Within PBEsol on r2SCAN geometries, Ru diffusion via vacancies in iridium dioxide (IrO₂) [#136] (on Ir's site, paired with a vacancy of Ir) (remark: not checked against measurements; a lower path may be missing; activation energies built on it missed their lab check) is found to have a migration barrier (in all three dimensions) of 4.50 eV and a top of the highest hop in which the guest moves (above the lowest guest-vacancy pair) of 4.20 eV. Within r2SCAN, Cu on Ni's site in amorphous Ni50Ta50 (mean over sites) (remark: this method missed its lab check; a learned potential made the glass; only 2 sites gave a value; sites were chosen for an easy hop of the host's atom) is found to have an activation energy of the vacancy hop relative to Ni's own (barrier difference less binding) of 0.04 eV.